First-principles data

## C2H8AgClN2O4 (space group P2_1/c, No. 14)
r2SCAN+rVV10 results
mean Bader atomic volume of silver: 21.9 Å³
mean Bader atomic volume of carbon: 7.4 Å³
mean Bader atomic volume of oxygen: 15.5 Å³
mean Bader atomic volume of nitrogen: 12.2 Å³
mean Bader atomic volume of hydrogen: 4.3 Å³
mean Bader atomic volume of chlorine: 5.4 Å³

## Th2PbN2 (space group I4/mmm, No. 139)
DFT (r2SCAN) results
mean Bader atomic volume of lead: 46.8 Å³
mean Bader atomic volume of thorium: 22.6 Å³
mean Bader atomic volume of nitrogen: 14.2 Å³

## RbSbB2O6 (space group Pmn2_1, No. 31)
DFT (r2SCAN) results
mean Bader atomic volume of rubidium: 25.6 Å³
mean Bader atomic volume of antimony: 8.4 Å³
mean Bader atomic volume of boron: 1.6 Å³
mean Bader atomic volume of oxygen: 16.0 Å³

## RbDy2CuSe4 (space group Cmcm)
r2SCAN+rVV10 results
mean Bader atomic volume of rubidium: 25.3 Å³
mean Bader atomic volume of dysprosium: 16.5 Å³
mean Bader atomic volume of copper: 14.4 Å³
mean Bader atomic volume of selenium: 33.3 Å³

## C2H6F3NOSi (space group P2_1/c, No. 14)
r2SCAN+rVV10 results
mean Bader atomic volume of nitrogen: 9.1 Å³
mean Bader atomic volume of hydrogen: 6.0 Å³
mean Bader atomic volume of silicon: 2.6 Å³
mean Bader atomic volume of carbon: 9.1 Å³
mean Bader atomic volume of oxygen: 16.1 Å³
mean Bader atomic volume of fluorine: 17.0 Å³

## RhSe (space group R3m, No. 160)
DFT (r2SCAN) results
mean Bader atomic volume of rhodium: 16.1 Å³
mean Bader atomic volume of selenium: 19.7 Å³

## C34H28CoN4O10 (space group P-1, No. 2)
r2SCAN+rVV10 results
mean Bader atomic volume of nitrogen: 13.1 Å³
mean Bader atomic volume of hydrogen: 5.1 Å³
mean Bader atomic volume of cobalt: 9.0 Å³
mean Bader atomic volume of carbon: 9.9 Å³
mean Bader atomic volume of oxygen: 16.6 Å³

## Rh3NbTi4 (space group P4/mmm, No. 123)
DFT (r2SCAN) results
mean Bader atomic volume of titanium: 10.2 Å³
mean Bader atomic volume of niobium: 20.4 Å³
mean Bader atomic volume of rhodium: 20.5 Å³

## LuScB2O6 (space group R-3, No. 148)
DFT (r2SCAN) results
mean Bader atomic volume of lutetium: 11.8 Å³
mean Bader atomic volume of scandium: 8.4 Å³
mean Bader atomic volume of boron: 1.5 Å³
mean Bader atomic volume of oxygen: 13.8 Å³

## Bi2SrK7B15O30 (space group R32, No. 155)
DFT (r2SCAN) results
mean Bader atomic volume of potassium: 21.0 Å³
mean Bader atomic volume of strontium: 18.6 Å³
mean Bader atomic volume of bismuth: 18.7 Å³
mean Bader atomic volume of boron: 1.6 Å³
mean Bader atomic volume of oxygen: 17.6 Å³

## ZrNp2Cs2Se6 (space group C2/m, No. 12)
r2SCAN+rVV10 results
mean Bader atomic volume of cesium: 38.4 Å³
mean Bader atomic volume of neptunium: 22.1 Å³
mean Bader atomic volume of zirconium: 13.9 Å³
mean Bader atomic volume of selenium: 37.2 Å³

## V3P (space group I-4, No. 82)
DFT (r2SCAN) results
mean Bader atomic volume of vanadium: 11.2 Å³
mean Bader atomic volume of phosphorus: 17.2 Å³

## Ag3Y2Si (space group Fmmm, No. 69)
DFT (r2SCAN) results
mean Bader atomic volume of yttrium: 16.2 Å³
mean Bader atomic volume of silver: 24.0 Å³
mean Bader atomic volume of silicon: 23.8 Å³

## Ga2CaBa2As4 (space group C2/m, No. 12)
r2SCAN+rVV10 results
mean Bader atomic volume of barium: 28.3 Å³
mean Bader atomic volume of calcium: 13.9 Å³
mean Bader atomic volume of gallium: 16.7 Å³
mean Bader atomic volume of arsenic: 34.0 Å³

## WMoTe2Se2 (space group P3m1)
r2SCAN+rVV10 results
mean Bader atomic volume of tungsten: 15.5 Å³
mean Bader atomic volume of molybdenum: 15.0 Å³
mean Bader atomic volume of tellurium: 28.6 Å³
mean Bader atomic volume of selenium: 25.2 Å³

## Al4Au3Eu2Si2 (space group Cmmm, No. 65)
DFT (r2SCAN) results
mean Bader atomic volume of europium: 19.5 Å³
mean Bader atomic volume of gold: 34.5 Å³
mean Bader atomic volume of aluminum: 8.3 Å³
mean Bader atomic volume of silicon: 21.8 Å³